Calculated properties

reaction RhCp(CO)2* → Rh(cyclo[CCHCHCHCH])(CO)2* + H* on Rh(211) precovered with 7.3 CO per nm², surface cell area 1.78 nm² by harmonic transition-state theory on r2SCAN+rVV10//rev-vdW-DF2 (remark: the same calculation in rev-vdW-DF2 missed its lab check on clean surfaces' barriers; the barrier may be too high, as the path starts above the reactants' lowest state; the slab's lower magnetic state isn't used; may be too fast, as any rise to the separated fragments isn't counted) => log10(k1/s⁻¹), forward step, T = 200 °C 2.7, log10(k1/s⁻¹), forward step, T = 300 °C 4.6, log10(k1/s⁻¹), forward step, T = 400 °C 5.9, log10(reaction probability per collision from the gas) at 300 °C, site blocking by the layer ignored 0.0
H atom transfer from adsorbed CH₃CH₂CH₂ to the Al-terminated NiAl(100) surface, leaving CH₃CHCH₂* by harmonic transition-state theory on rev-vdW-DF2 (remark: this method missed its lab check on barriers; the barrier may be too low, as DFT didn't follow the whole path) => log10(k1/s⁻¹), forward step, T = 200 °C 4.6, log10(k1/s⁻¹), forward step, T = 300 °C 6.0, log10(k1/s⁻¹), forward step, T = 400 °C 7.1, log10 of the reverse reaction rate per site in s⁻¹ at unit coverages and 300 °C 2.1
the reaction Si3H8* → SiH3SiH2* + SiH3* on Si-terminated CoSi2(111) precovered with 3.4 (EtCp) per nm², 1.49 nm² cell by harmonic transition-state theory on RPBE//rev-vdW-DF2 (remark: the layer has a lower arrangement that the search missed; only an estimate, as no saddle converged; the reactant is unbound in this method, so this means little) => log10(k1/s⁻¹), forward step, T = 200 °C -21.1, log10(k1/s⁻¹), forward step, T = 300 °C -15.0, log10(k1/s⁻¹), forward step, T = 400 °C -10.7
reaction MoCp2Cl2* → MoCpCl2* + (Cp)* on Mo(110) precovered with 5.7 CH3 per nm², surface cell area 1.75 nm² by harmonic transition-state theory on r2SCAN+rVV10//rev-vdW-DF2 (remark: the same calculation in rev-vdW-DF2 missed its lab check on clean surfaces' barriers; an adsorbed state may be short-lived; no saddle, and the path may rise further; may be too fast, as any rise to the separated fragments isn't counted) => log10(k1/s⁻¹), forward step, T = 200 °C 7.2, log10(k1/s⁻¹), forward step, T = 300 °C 8.3, log10(k1/s⁻¹), forward step, T = 400 °C 9.1